Crystal, Space group, Theory, Result
C4O2N10, P21/c, r²SCAN+rVV10, crystallographic density D_x 1.78 g/cm³; decomposition energy ΔE_d (compound minus competing phases) 589 meV/atom; cohesive energy 4.98 eV per atom
Ir2Er3Li, "P4/mmm, No. 123", r²SCAN, crystallographic density D_x 11.55 g/cm³; decomposition energy ΔE_d (compound minus competing phases) 120 meV/atom; DOS at the Fermi level 0.66 per eV per atom